Calculated properties

When the (001) surface of antipolar orthorhombic (Pbca) ZrO2 (long axis a, with water at a chemical potential of -1.0 eV from a free molecule's energy at 0 K, lowest termination found) is calculated with r2SCAN+rVV10 (remark: not checked against measurements), the water coverage is 9.4 H2O per nm².